r²SCAN+SOC predicts that ScZrPtPd (F-43m) (remark: doubtful: it includes the strain energy of another functional's geometry) has a formation energy of -0.97 eV/atom. hybrid DFT (HSE06) predicts that the (112̄0) surface of trigonal Y₃PtZn₂ (P3̄m1) (9.8 Å film) has a density of states within about 0.2 eV of the Fermi level of 0.497 states/eV per atom. optB86b-vdW predicts that the (110) surface of cubic AuAgSb (F4̄3m) (13.6 Å film) (remark: doubtful: it includes the strain energy of another functional's geometry) has a surface energy of 0.69 J/m2. DFT (LDA) gives Ag_Mg (site 3 of 3) in monoclinic Mg₅Zn₃O₈ (P2/m) (1 in 10) (remark: doubtful: the moment doesn't fit the electron count, so bands are partly filled on this k-mesh) a net spin moment of the cell of 0.785 μB and a largest spin moment on one atom of 0.303 μB. DFT-PBEsol gives neutral v_W (site 1 of 3) in hexagonal WSe₂ (P6̄m2) (36-atom cell, Se-rich) (remark: doubtful: it includes the strain energy of another functional's geometry) a formation energy of 3.22 eV. DFT (r2SCAN) predicts that monoclinic HfHgGa₂ (C2/m) has a volume of 18.1 Å³/atom. HISS gives the (001) surface of monoclinic CaV₂O₆ (C2/c) (5.6 Å film) an electron affinity of 4.89 eV. r²SCAN+D3(BJ) predicts that TiSe3 (P21/m) has a formation energy of -0.97 eV/atom. r²SCAN+SOC predicts that monoclinic TiMo₈ (C2/m) has a density of states within about 0.2 eV of the Fermi level of 0.523 states/eV per atom. DFT (LDA) predicts that Si_Sb (next to 4 Sb and 6 Zr) in tetragonal Zr₃Sb₄ (I4/mmm) (5% Si) has a density of states within about 0.4 eV of the Fermi level of 0.555 states/eV per atom. PBEsol+DMFT gives neutral v_Cr in tetragonal CrPt₃ (I4/mmm) (32-atom cell) a largest lasting moment of a d shell in the paramagnet of 3.358 μB and a largest instantaneous moment of a d shell of 3.658 μB. DD-r²SCANH gives neutral v_Si in monoclinic CaAlSiN₃ (P2₁) (36-atom cell) a calculated gap between filled and empty levels of 2.368 eV, a net spin moment of the cell of 4 μB and a largest spin moment on one atom of 0.598 μB.